Computed values

| Formula | Space group | System | Method | Remark | Result |
|---|---|---|---|---|---|
| SrLuCuSe3 (strontium lutetium copper selenide) | Cmcm | sulfur at the selenium position (5-fold site), 1-in-18 replacement | PBEsol | - | energy of substitution -0.33 eV |
| Sr-Cu-In compound SrCuIn3 | I4mm | (100) facet, 6.7 Å thick film | r²SCAN | - | electron work function 3.74 eV |
| delafossite copper aluminum dioxide | R-3m | cobalt at the aluminum position, 1-in-16 replacement | r²SCAN | - | a 2.844 Å; c-axis length 16.94 Å; average nearest-neighbor distance at the 6-coordinate dopant site 1.922 Å; volume change per atom -0.103 % |
| AgCuF6 (silver copper fluoride) | P312 | neutral fluorine monovacancy, relative to the pure elements, supercell of 24 atoms | HSE06 | doubtful: it includes the strain energy of another functional's geometry | E_form 1.13 eV |
| Ag-Zn-In compound Ag4ZnIn2 | C2/m | (100) facet, 11.6 Å thick film | PBEsol | doubtful | density of states within about 0.2 eV of the Fermi energy 0.396 states/eV per atom |
| SrPb2O2Cl2 | C2/m | - | HSE06 | - | calculated E_g (direct) 3.487 eV |
| Heusler NbCo2Al | - | neutral niobium on the cobalt site, relative to the pure elements, supercell of 32 atoms | PET-OMat-S (machine-learned potential) | - | E_form 1.91 eV |
| Ni-Cu-Al compound NiCu3Al2 | C2/m | - | EV93 | - | density of states within about 0.4 eV of the Fermi energy 0.571 states/eV per atom |